Simulation summary

Within GFN1-xTB (tight binding), Sn₆O (space group P3̄1m, #162) (at 8 GPa) is found to have a volume of 17.4 Å³/atom.

Co4HfZrSi4 (space group C2/m) (+1.5% uniaxial strain along [001]) was studied in PBE, where its volume equals 13.6 Å³/atom.